Computed values

Crystal & Method & Remark & log10 of the upper limit to the high-pressure-limit rate constant (s⁻¹) at 200 °C & log10 of the upper limit to the high-pressure-limit rate constant (s⁻¹) at 300 °C & log10 of the upper limit to the high-pressure-limit rate constant (s⁻¹) at 400 °C \\
\hline
gas-phase reaction BMe2(CH2tBu) → BMe2 + CH2tBu & a collision-limit estimate on ωB97M-V//PBE0-D3(BJ) & not checked against measurements & -26.1 & -17.9 & -12.2 \\
gas-phase reaction P(SH)3 → P(SH)2 + SH & a collision-limit estimate on ωB97M-V//PBE0-D3(BJ) & not checked against measurements & -10.3 & -5.3 & -1.8 \\
gas-phase reaction [GaCl2(NEt2)]2 → 2 GaCl2(NEt2) & a collision-limit estimate on PBE0-D3(BJ) & not checked against measurements & -4.4 & 0.0 & 3.0 \\
gas-phase reaction BHBr2 → BHBr + Br & a collision-limit estimate on ωB97M-V//PBE0-D3(BJ) & not checked against measurements & -30.3 & -22.1 & -16.4 \\
the gas-phase reaction Ti(SiH3)(NMe2)3 → Ti(NMe2)3 + SiH3 & a collision-limit estimate on r2SCAN-D4//PBE0-D3(BJ) & not checked against measurements & -8.1 & -3.5 & -0.3 \\
gas-phase reaction SiCl(OMe)3 → SiCl(OMe)2 + OMe & a collision-limit estimate on CCSD(T)//PBE0-D3(BJ) & not checked against measurements & -37.5 & -27.6 & -20.5 \\
gas-phase reaction TiCl4(NH3) → TiCl4 + NH3 & a collision-limit estimate on ωB97M-V//PBE0-D3(BJ) & not checked against measurements & 10.0 & 11.2 & 12.1 \\
gas-phase reaction Mg(nPr)2 → Mg(nPr) + nPr & a collision-limit estimate on ωB97M-V//PBE0-D3(BJ) & not checked against measurements & -7.2 & -2.4 & 1.0 \\